Simulation summary

With TASK on r²SCAN geometries, we obtain for AlP (F-43m) at a substitutional C doping level of 7.6×10²⁰ cm⁻³ (P-site dopant fraction x = 3.12%) (neutral dopants in a periodic supercell, undoped r2SCAN lattice parameters, without SOC) (remark: not checked against measurements) a shift of the valence band edge on doping (aligned at the host's cores) of 0.086 eV, a spectral weight kept by the valence band edge of 99 %, a share of the valence band edge on C of 2.4 %, a shift of the conduction band edge on doping (aligned at the host's cores) of 0.072 eV, a spectral weight kept by the conduction band edge of 99 % and a share of the conduction band edge on C of 0.7 %. With RPBE on rescaled r²SCAN geometries, we obtain for the Mn_Cu + H_i defect complex in Al2 Cu1 (space group I4/mcm) (θ phase, 96-atom host supercell) (remark: not checked against measurements; the functionals find different magnetic states; may not be converged with the k-mesh) a binding energy (of the most stable configuration found, positive if they attract) of 0.100 eV. Calculations on the reaction MoO2(acac)2* + O* → MoO2(CH3C(O)CHC(CH2)O)(acac)* + OH* on Mo(321) (acac: acetylacetonate) with harmonic transition-state theory on optB88-vdW//rev-vdW-DF2 (remark: the same calculation in rev-vdW-DF2 missed its lab check on barriers; the barrier may be far too high, as the path may not begin at the reactant's lowest pose) yield a log10 of the forward rate constant in s⁻¹ (200 °C, per site at unit coverages) of -3.2, a log10 of the forward rate constant in s⁻¹ (300 °C, per site at unit coverages) of -0.7, a log10 of the forward rate constant in s⁻¹ (400 °C, per site at unit coverages) of 1.1 and a log10 of the backward rate constant in s⁻¹ (300 °C, per site at unit coverages) of -3.8. With r²SCAN ΔSCF on r²SCAN+rVV10 geometries, we obtain for a Ti atom (in C4H11O3Ti; bonded to 3 O, and to 2 O of the surface) of the adsorbed product of the step O-Ti(OEt)3* + H2O → O-Ti(OH)(OEt)2* + EtOH (earlier: Ti(OEt)4 monomer binds at O-H and loses OEt as EtOH) on TiO₂(001) (anatase, hydroxylated, terminal OH at 4.7 nm⁻²) (adsorbate coverage of 0.78 per nm²) (remark: its lab check passed, but had no case like this; the real surface's full reconstruction is left out; its calibration, in a metal, may not carry over; the product may have lower forms; less sure for a transition metal in a compound) a core-level Ti 2p3/2 binding energy (from the vacuum level of the adsorbate-free surface, calibrated to one measured line) of 462.83 eV. Calculations on a surface O atom (bonded to H and In, and to Hf of the adsorbate; 0.2 Å above the adsorbate-free surface's top heavy atom) beside the adsorbed product of the step O-HfCl3* + H2O → O-HfCl2(OH)* + HCl (earlier: HfCl4 binds at O-H and loses Cl as HCl) on a-InGaZnO₄ with OH coverage of 6.9 nm⁻² (adsorbate coverage of 0.86 per nm²) with r²SCAN ΔSCF on r²SCAN+rVV10 geometries (remark: its lab check passed, but had no case like this; one small patch, and a learned potential made the glass; the surface is metastable, as it has a lower form; the product may have lower forms) yield a core-level O 1s binding energy (from the vacuum level of the adsorbate-free surface, calibrated to one measured line) of 536.49 eV, a core-level O 1s binding-energy shift (relative to the substrate's own line) of 1.95 eV, an initial-state part of the O 1s shift (relative to the substrate's own line) of 0.67 eV and a final-state (screening) part of the O 1s shift (relative to the substrate's own line) of 1.28 eV. With HSE06-D3(BJ)//r²SCAN+rVV10, we obtain for the reaction GaCl3(g) + H* → GaCl2* + HCl(g) (exchange with a surface group; the molecule's Cl atom bonds to the surface group's H atom, and the rest of the molecule stays on the surface) at a surface N atom on H-passivated InN(0001̄) (0.75 ML H coverage, 1.30 nm² surface cell) (remark: not checked against measurements; the saddle may be that of another motion) an activation barrier (from the adsorbed state) of 3.12 eV, a transition-state energy (relative to the separated reactants) of -0.67 eV, a reverse barrier (from an intermediate) of 0.35 eV and an overall barrier (largest rise from any state to a later one, desorption included) of 3.41 eV. Calculations on Feᵢ in O6 Pb2 Ti1 Zr1 (space group R3m) (growth conditions chosen to minimise the dopant's formation energy, Fe chemical potential -0.53 eV referenced to the element) with r²SCAN with HSE06 band edges (remark: a lower state may be missing; the defect may not keep this charge in a larger cell; not checked against measurements) yield a formation energy with Fermi level at valence band top (charge +6) of -5.92 eV. With r²SCAN on HSE06 geometries, we obtain for the Fᵢ–Ti_Hf complex in baddeleyite-type HfO₂ (charge -2, spin 1/2, about C1 symmetry, nucleus: Hf with 7 O at 2.06 to 2.24 Å, 3.37 Å from the atom with the most spin) a net spin on the atom (in its Voronoi cell) of 0.005 electrons. Calculations on V_C in 3C-SiC (total magnetization (μB): 1 for q = +1, 0 for q = 0) with HSE06 (remark: such energies were too low in their lab check) yield a vertical photoionization energy (electron release from charge 0) of 1.12 eV and a vertical emission energy if radiative (hole capture at charge 0) of 1.11 eV. With optB86b-vdW on r²SCAN geometries, we obtain for Sb_Zr in N1 Zr1 (space group Fm3̄m) (chemical potentials bounded by the elemental phases or spontaneous vacancy formation, competing compounds not considered) (remark: not checked against measurements) a solution energy (Zr-rich, Sb from bulk Sb) of 6.55 eV and a solution energy (N-rich, Sb from bulk Sb) of 3.74 eV. Calculations on reacted hexafluoroacetylacetone (enol) (inserted into a surface Si-Si bond) on silicon (100) surface in the 2×1 reconstruction with one fluorine atom bonded to each dimer atom (adsorbate coverage of 0.85 per nm²) with r²SCAN on r²SCAN+rVV10 geometries (remark: other products may be lower) yield a shift of the vacuum level by the adsorbate (relative to the adsorbate-free surface) of 0.10 eV. Calculations on a 5-atom Mg nanocluster on the (101) face of α-cristobalite SiO₂ carrying 2.4 Me3SiO groups/nm² and 2.4 OH groups/nm² with r²SCAN+rVV10 (remark: this method missed its lab check; reactions weren't searched for, so a lower one may exist) yield an energy of a form that breaks surface bonds, relative to the lowest intact form of -1.76 eV. Calculations on Zr_Ga in Ga1 P1 (charge -1, spin 1, about Td symmetry, nucleus: Zr with 4 P at 2.51 to 2.52 Å, part of the defect and with the most spin) with r²SCAN on HSE06 geometries (remark: not checked against measurements) yield a quadrupole coupling eQVzz/h of ⁹¹Zr of 0.00 MHz. With HSE06 on r²SCAN+rVV10 geometries, we obtain for wurtzite AlN with P on 4.17% of the anion sites (stress-free, Al48P2N46 cell, uniform polarization reversal through the layered hexagonal structure) (remark: not checked against measurements) a switching barrier of 291.1 meV per formula unit. With HSE06, we obtain for interstitial O near the interface of amorphous Al2O3 on amorphous SiO2 (2.6 Å into the amorphous Al2O3 from interface 1, bonded to 1 Al + 1 Si at charge +1, bonded to 1 Al + 1 Si at charge -2) (remark: one site in one model; a metastable level; the glass itself may hold the carrier; the defect moves or rebonds away from this site; this method missed its lab check) a vertical level above valence band of amorphous Al2O3 (charge +1 to 0) of 2.95 eV, a relaxation energy after the vertical transition (charge +1 to 0) of 1.96 eV, a vertical level above valence band of amorphous Al2O3 (charge 0 to +1) of -0.21 eV, a relaxation energy after the vertical transition (charge 0 to +1) of 1.20 eV and a mass-weighted displacement ΔQ between the charge states (+1/0) of 3.9 amu^½ Å. With r2SCAN, we obtain for the V_Al–N_O complex in rhombohedral LaAlO₃ (charge-state-specific ground-state geometry) (remark: rough, as the host's stress is far from linear; the pair may not be bound; not checked against measurements) a pressure coefficient of the transition level's height above the valence band (+1/-3) of 9 meV/GPa and a pressure coefficient of the transition level's depth below the conduction band (+1/-3) of -15 meV/GPa. With DD-RSH-CAM, we obtain for Pd_In in ordered In₀.₂₅Al₀.₇₅As (space group P4̄3m) (chemically ordered alloy) a distance from the Pd atom to its nearest neighbour, As (charge -3) of 2.44 Å and a displacement of the Pd atom from the lattice site (charge -3) of 0.01 Å. Calculations on an In atom (bonded to 6 O; 3.23 Å from the defect) at interstitial H (charge -1; as a hydroxyl; nearest metals Ga at 2.6 Å, In at 2.7 Å, In at 2.7 Å, In at 2.8 Å and Ga at 3.0 Å) in amorphous In-Ga mixed oxide with a molar In-to-Ga ratio of 2:1 with HSE06 on r²SCAN geometries (remark: such values missed their lab check, which had only other elements; a learned potential made the glass; it may ionize in a larger cell; metals trap two of the electrons, and in HSE06 such forms are almost never as stable as charge +1) yield a quadrupole coupling C_Q of ¹¹⁵In of 211 MHz. With r2SCAN, we obtain for near-interface W_Zn plus H in an a-Al₂O₃/a-InGaZn₄O₇ stack (6.9 Å into the a-InGaZn₄O₇ from interface 1) (remark: one site in one model; not checked against measurements) a binding energy (positive if bound) relative to interstitial H 6.9 Å into the amorphous InGaZn4O7 (Fermi level at the VBM of amorphous InGaZn4O7) of -1.01 eV, a binding energy (positive if bound) relative to interstitial H 6.9 Å into the amorphous InGaZn4O7 (Fermi level at mid-gap of amorphous InGaZn4O7) of -1.01 eV and a binding energy (positive if bound) relative to interstitial H 6.9 Å into the amorphous InGaZn4O7 (Fermi level at the CBM of amorphous InGaZn4O7) of -1.01 eV. Calculations on Bi on Al's site in AlSb (space group F-43m) with DD-RSH-CAM yield a zero phonon line (electron capture at charge +1) of 1.07 eV. With r2SCAN, we obtain for Alᵢ in ordered Hf₀.₅Zr₀.₅O₂ (space group P1̄) (chemically ordered alloy) a Bader charge of the Al atom (defect charge 0) of 2.11 e and a Bader charge of the Al atom (defect charge -1) of 2.06 e. With HSE06, we obtain for an O vacancy near the interface of orthorhombic Hf₀.₅Zr₀.₅O₂(100) on amorphous Al₂O₃ (in orthorhombic Hf₀.₅Zr₀.₅O₂, 3.3 Å from interface 1, at a mixed 1Hf/2Zr coordinated site) (remark: one site in one model) a net spin moment (charge state +1) of 1 μB, a shortest distance across the vacancy, Hf-Zr (charge state +1) of 3.68 Å and a largest Hirshfeld spin of one atom, on Zr (charge state +1) of 0.28 μB. Calculations on a gain peak (mostly the antisymmetric C-H stretch of CH3 bonded to Si) in the infrared difference spectrum (after less before, reacting groups only, field normal to the surface, 20 cm-1 line width) of the step O-H* + SiMe3(NMe2) → O-SiMe3* + HNMe2 on β-Si₃N₄(0001) surface terminated with 6.0 OH and 6.0 NH per nm² (1.5 nm² surface cell) with r²SCAN+rVV10 (remark: such values missed their lab check in r2SCAN+rVV10; the product may have lower forms) yield a harmonic wavenumber of 3087 cm-1. Calculations on the gas-phase Hf(CH₃O)(CH₃)₃ + Al(CH₃)₃ ligand-exchange product complex before dissociation into Hf(CH₃)₄ and Al(CH₃O)(CH₃)₂ (singlet state) with PBE0-D3(BJ)//ωB97X-D3(BJ) (remark: not checked against measurements) yield an enthalpy at 298 K relative to the separated reactants of -99.1 kJ/mol.